Computed values

Q: What does PBEsol ΔSCF on r2SCAN+rVV10 geometries give for a C atom (in a molecule with no bond to the surface; bonded to 2 H, C and Ru; one of 2 alike) of intact adsorbed (2,4-dimethylpentadienyl)(ethylcyclopentadienyl)ruthenium on amorphous SiO₂ with a surface OH density of 4.1 nm⁻² (θ = 0.69 nm⁻²) (remark: not checked against measurements; one small patch, and a learned potential made the glass; the surface is metastable, as it has a lower form)?
A: The core-level C 1s binding-energy shift (relative to C bonded to 2 H, C and Ru in gaseous Ru(EtCp)(dmpd)) is 0.16 eV.